r2SCAN+rVV10 run on monoclinic V3O2Te4 in No. 12 finished: electrons per atom (filled shells, Te 5p) = 4.3, band centre from the Fermi level (filled shells, Te 5p) = -2.62 eV
r2SCAN+rVV10 run on Sr8BiSb3I4 in R-3m finished: electrons per atom (filled shells, Bi 6s) = 1.8, band centre from the valence band top (filled shells, Bi 6s) = -9.33 eV, electrons per atom (filled shells, Bi 6p) = 5.0, band centre from the valence band top (filled shells, Bi 6p) = -0.66 eV, electrons per atom (filled shells, Sb 5s) = 1.8, band centre from the valence band top (filled shells, Sb 5s) = -7.75 eV
DFT (r2SCAN) run on tetragonal intermetallic TiMoSn in No. 139 finished: electrons per atom (filled shells, Sn 5p) = 2.8, band centre from the Fermi level (filled shells, Sn 5p) = -3.15 eV
r2SCAN+U run on monoclinic CsRbPuO3 (cesium rubidium plutonium oxide) in No. 15 finished: electrons per atom (filled shells, Pu 5f) = 4.8, band centre from the valence band top (filled shells, Pu 5f) = -1.37 eV, electrons per atom (filled shells, O 2p) = 4.9, band centre from the valence band top (filled shells, O 2p) = -2.40 eV
DFT (r2SCAN) run on orthorhombic Ba3MnN4 (barium manganese nitride) in No. 61 finished: electrons per atom (filled shells, Ba 5p) = 5.9, band centre from the Fermi level (filled shells, Ba 5p) = -13.40 eV, electrons per atom (filled shells, Mn 3d) = 5.0, band centre from the Fermi level (filled shells, Mn 3d) = -4.58 eV, electrons per atom (filled shells, N 2p) = 4.3, band centre from the Fermi level (filled shells, N 2p) = -3.20 eV
DFT (r2SCAN) run on tetragonal PuSe2 (plutonium selenide) in No. 129 finished: electrons per atom (filled shells, Pu 6d) = 2.1, electrons per atom (filled shells, Pu 5f) = 5.4, band centre from the Fermi level (filled shells, Pu 5f) = -1.29 eV, electrons per atom (filled shells, Se 4p) = 4.3, band centre from the Fermi level (filled shells, Se 4p) = -3.37 eV
DFT (r2SCAN) run on V3Al7 in C2/m finished: electrons per atom (filled shells, V 3d) = 4.1, band centre from the Fermi level (filled shells, V 3d) = -1.74 eV, electrons per atom (filled shells, Al 3p) = 2.2, band centre from the Fermi level (filled shells, Al 3p) = -4.15 eV
r2SCAN+rVV10 run on monoclinic C12H14N8S2 in No. 15 finished: electrons per atom (filled shells, S 3p) = 3.9, band centre from the valence band top (filled shells, S 3p) = -2.88 eV
DFT (r2SCAN) run on monoclinic Li5TcO6 (lithium technetium oxide) in No. 12 finished: electrons per atom (filled shells, Tc 4d) = 4.2, band centre from the valence band top (filled shells, Tc 4d) = -4.85 eV, electrons per atom (filled shells, O 2p) = 5.0, band centre from the valence band top (filled shells, O 2p) = -1.94 eV
r2SCAN+rVV10 run on rhombohedral Rb4CrNp3S8 (rubidium chromium neptunium sulfide) in No. 166 finished: electrons per atom (filled shells, Rb 4p) = 6.0, band centre from the Fermi level (filled shells, Rb 4p) = -12.14 eV, electrons per atom (filled shells, Cr 3d) = 4.6, band centre from the Fermi level (filled shells, Cr 3d) = -2.92 eV, electrons per atom (filled shells, Np 6d) = 2.0, electrons per atom (filled shells, Np 5f) = 4.1
DFT (r2SCAN) run on tetragonal Y2Rh5AgGe2 (yttrium rhodium silver germanide) in No. 127 finished: electrons per atom (filled shells, Y 4d) = 2.0, band centre from the Fermi level (filled shells, Y 4d) = -2.90 eV, electrons per atom (filled shells, Rh 4d) = 8.4, band centre from the Fermi level (filled shells, Rh 4d) = -2.40 eV, electrons per atom (filled shells, Ag 4d) = 9.8, band centre from the Fermi level (filled shells, Ag 4d) = -4.41 eV
r2SCAN+U run on NaIn2PuBr6 in R3 finished: electrons per atom (filled shells, Br 4p) = 5.4, band centre from the valence band top (filled shells, Br 4p) = -2.12 eV
DFT (r2SCAN) run on orthorhombic intermetallic V6MnGa in No. 38 finished: electrons per atom (filled shells, Ga 4p) = 2.8, band centre from the Fermi level (filled shells, Ga 4p) = -2.95 eV
DFT (r2SCAN) run on CaMnPdAs2 in I-4m2 finished: electrons per atom (filled shells, As 4p) = 4.1, band centre from the Fermi level (filled shells, As 4p) = -3.83 eV
DFT (r2SCAN) run on monoclinic intermetallic Ni3Ir in No. 12 finished: electrons per atom (filled shells, Ni 3d) = 8.8, band centre from the Fermi level (filled shells, Ni 3d) = -2.24 eV, electrons per atom (filled shells, Ir 5d) = 8.0, band centre from the Fermi level (filled shells, Ir 5d) = -3.71 eV
DFT (r2SCAN) run on hexagonal Ti2Cu3Si (titanium copper silicide) in No. 194 finished: electrons per atom (filled shells, Ti 3d) = 3.0, band centre from the Fermi level (filled shells, Ti 3d) = -1.63 eV, electrons per atom (filled shells, Cu 3d) = 9.7, band centre from the Fermi level (filled shells, Cu 3d) = -3.64 eV, electrons per atom (filled shells, Si 3p) = 3.5, band centre from the Fermi level (filled shells, Si 3p) = -3.91 eV